Within HSE06 hybrid DFT, ScInS2 (R-3m, No. 166) is found to have an electron effective mass m* of 0.66 m₀.
Within DFT-LDA, Ba2HfS2Se2 (I4/mmm, No. 139) is found to have an electron effective mass m* of 0.23 m₀.
Mg3Hg2Se3Te2 (Cm, No. 8) was studied in GGA-PBEsol, where its electron effective mass m* equals 0.08 m₀.
SrSb2Sc2O7 (R32) was studied in r2SCAN meta-GGA, where its electron effective mass m* equals 1.42 m₀.
NaLa2RbTe4 (P2/m, No. 10) was studied in r2SCAN meta-GGA (remark: doubtful), where its electron effective mass m* equals 0.59 m₀.
Cd2Zn2SeTe3 (R3m) was studied in r2SCAN meta-GGA, where its electron effective mass m* equals 0.11 m₀.
Within GGA-PBEsol, BeHgZn2S4 (R3m, No. 160) is found to have an electron effective mass m* of 0.17 m₀.
HfSn5Se12 (C2, No. 5) was studied in GGA-PBEsol, where its electron effective mass m* equals 0.56 m₀.
Ca5Se4Te (I4/m, No. 87) was studied in MN15-L (remark: doubtful), where its electron effective mass m* equals 0.39 m₀.
RbRhSe2 (R3m) was studied in rev-vdW-DF2, where its electron effective mass m* equals 0.32 m₀.
Cs2TeF4Cl2 (I4/mmm, No. 139) was studied in r²SCAN+D4 (remark: doubtful), where its electron effective mass m* equals 1.82 m₀.
Within GGA-PBEsol, YNbO4 (Cmcm, No. 63) is found to have an electron effective mass m* of 0.90 m₀.
LuInSi2O7 (C2, No. 5) was studied in GGA-PBEsol, where its electron effective mass m* equals 0.44 m₀.
BaTiF6 (Fm-3m) was studied in SCAN+rVV10 (remark: doubtful), where its electron effective mass m* equals 5.33 m₀.
In3AlSb2As2 (C2, No. 5) was studied in r2SCAN meta-GGA, where its electron effective mass m* equals 0.04 m₀.
Sb2Te3 (P2_1/m, No. 11) was studied in HISS, where its electron effective mass m* equals 0.11 m₀.